Crystal; System; Method; Remark; Core-level Mg 2p3/2 binding energy (from the vacuum level of the adsorbate-free surface, calibrated to one measured line) [eV]
bare MgO(100); "surface Mg atom (bonded to 5 O, and to N of the adsorbate; 0.2 Å above the adsorbate-free surface's top heavy atom; one of 3 alike) beside intact adsorbed ZrCp(NMe2)3, coverage 0.71 per nm²"; r2SCAN ΔSCF on r2SCAN+rVV10 geometries; "its lab check passed, but had no case like this; its calibration, in a metal, may not carry over; a bond of the surface opens"; 53.61